Computed values

Calculations on Si substituting for Ru at the Σ3 (111)[1-10] symmetric tilt grain boundary in CsCl-type RuAl (6.49 solute atoms per nm²) with PBEsol + Landauer transport (remark: the same calculation in r2SCAN missed its lab check on pure metals' clean boundaries; the functionals differ widely on the added resistance; may not be converged) yield an excess specific resistance relative to the clean boundary of 0.090 fΩ m², an areal resistance of 1.59 fΩ m², an average probability of electron reflection of 68.8 % and a ballistic Landauer conductance per unit area of 0.4320 ×10¹⁵ S/m².
With r2SCAN + Landauer transport, we obtain for C substituting for Si at the Σ5 (310)[001] symmetric tilt grain boundary in fluorite CoSi2 (solute coverage 1.12 atoms/nm²) (remark: this method missed its lab check on pure metals' clean boundaries; a lower structure may exist; may not be converged) an excess specific resistance relative to the clean boundary of 0.45 fΩ m², an areal resistance of 2.81 fΩ m², an average probability of electron reflection of 69.1 % and a ballistic Landauer conductance per unit area of 0.2462 ×10¹⁵ S/m².
With PBEsol + Landauer transport, we obtain for Si at the (10-13)[1-210] symmetric tilt grain boundary in hcp Ru (replacing Ru, 2.25 solute atoms per nm²) (remark: the same calculation in r2SCAN missed its lab check on pure metals' clean boundaries; may not be converged) an excess specific resistance relative to the clean boundary of 0.147 fΩ m², an areal resistance of 0.467 fΩ m², an average probability of electron reflection of 45.0 % and a ballistic Landauer conductance per unit area of 0.9618 ×10¹⁵ S/m².
Calculations on W at the Σ13 (510)[001] symmetric tilt grain boundary in bcc Mo (substituting for Mo, 1.32 solute atoms per nm²) with LAK + Landauer transport (remark: the same calculation in r2SCAN missed its lab check on pure metals' clean boundaries; the solute hardly binds there; the solute's site lies off the boundary plane; may not be converged) yield an excess specific resistance relative to the clean boundary of 0.007 fΩ m², an areal resistance of 0.632 fΩ m², an average probability of electron reflection of 42.9 % and a ballistic Landauer conductance per unit area of 0.6797 ×10¹⁵ S/m².